A neutral missing Sc atom in La1 Pd6 Sc1 in P4/mmm (periodic cell with 32 atoms) was studied in r2SCAN+SOC, where its average DOS within approximately ±0.4 eV of the Fermi level equals 0.617 states/eV per atom.

Within PBEsol, Zn replacing Pd (5-fold site) in Ba2 Ga4 Pd3 Pt1 in C222 (substitution level 1/9) is found to have an average DOS within approximately ±0.4 eV of the Fermi level of 0.531 states/eV per atom.

Within r2SCAN, As replacing Sn (site 1 of 3) in Ag3 Ba2 Mg1 Sn4 in C222 (substitution level 1/12) is found to have an average DOS within approximately ±0.4 eV of the Fermi level of 0.403 states/eV per atom.

V4Ni5 in I4/mmm was studied in r2SCAN, where its average DOS within approximately ±0.4 eV of the Fermi level equals 1.135 states/eV per atom.

Within GAM, Fe1 Nb3 Ni1 in Fmmm is found to have an average DOS within approximately ±0.4 eV of the Fermi level of 1.208 states/eV per atom.

SrAgCuGe2 in I-4m2 was studied in optB86b-vdW, where its average DOS within approximately ±0.4 eV of the Fermi level equals 0.331 states/eV per atom.

A neutral missing Ge atom in Ge2 Ru2 Yb1 in I4/mmm (periodic cell with 25 atoms) was studied in HSE06 (remark: doubtful), where its average DOS within approximately ±0.4 eV of the Fermi level equals 0.457 states/eV per atom.

Bi1 Sb5 Sr8 in I-4 was studied in LAK, where its average DOS within approximately ±0.4 eV of the Fermi level equals 0.716 states/eV per atom.

Zr4GaSi in I422 was studied in HISS, where its average DOS within approximately ±0.4 eV of the Fermi level equals 0.572 states/eV per atom.

Within r2SCAN+SOC, a neutral S vacancy in Sr2Sc2Bi2S in I4/mmm (35-atom cell) is found to have an average DOS within approximately ±0.4 eV of the Fermi level of 0.912 states/eV per atom.

VSn2Pt2Se10 in P-3m1 was studied in LDA, where its average DOS within approximately ±0.4 eV of the Fermi level equals 0.373 states/eV per atom, its spin polarization ratio near the Fermi energy equals 46.50 % and its largest atomic spin magnetic moment equals 1.398 μ_B.

Within r2SCAN, Zr replacing Hf in Ba3 Hf2 O9 Sc1 in P-3m1 (substitution level 1/4) is found to have an average DOS within approximately ±0.4 eV of the Fermi level of 0.616 states/eV per atom.

Cu13 Zn3 in P-6m2 was studied in HSE06, where its average DOS within approximately ±0.4 eV of the Fermi level equals 0.219 states/eV per atom.

diplatinum silicide (Pt2Si) in P31m was studied in mBEEF, where its average DOS within approximately ±0.4 eV of the Fermi level equals 0.209 states/eV per atom.

Sb substituting for Si in V5Si3 in P63/mcm (1 in 12) was studied in PBEsol, where its average DOS within approximately ±0.4 eV of the Fermi level equals 0.835 states/eV per atom, its total magnetic moment per cell equals 0.000 μ_B and its largest atomic spin magnetic moment equals 0.000 μ_B.

Within r2SCAN, Ba2 Mn1 Si3 in Fmmm is found to have an average DOS within approximately ±0.4 eV of the Fermi level of 0.452 states/eV per atom, a spin polarization ratio near the Fermi energy of -27.55 % and a largest atomic spin magnetic moment of 4.033 μ_B.